Benchmark for PrOs4As12 (Im-3)

### Debye temperature
| source | value | notes |
|---|---|---|
| r2SCAN | 383 K | calculated |
| experiment | 260 K | skutterudite, single crystal, calorimetric, from fit above 10 K, specific heat |